Calculated properties

With r2SCAN, we obtain for an O atom (bonded to 1 In, 1 Ga and 1 Zn; 3.11 Å from the defect) at an O vacancy holding one H (charge -1; as H on metal; the missing O was bonded to 1 In, 1 Ga and 2 Zn; nearest metals Ga at 1.9 Å, Zn at 2.0 Å, In at 2.2 Å, Zn at 2.7 Å and Ga at 3.5 Å) in reduced-density amorphous InGaZnO4 (ρ = 5.53 g cm⁻³) (remark: not checked against measurements; a learned potential made the glass; it may ionize in a larger cell; metals trap two of the electrons, and in HSE06 such forms are almost never as stable as charge +1; without the cell's charged background, about 0.2 eV higher per unit of positive charge; with the core hole its sign may differ) an initial-state ΔBE(O 1s) vs. the O mean in the defect-free film of 0.00 eV and an initial-state O 1s core-level shift (CLS) from the same atom's binding energy in the pristine structure of 0.02 eV.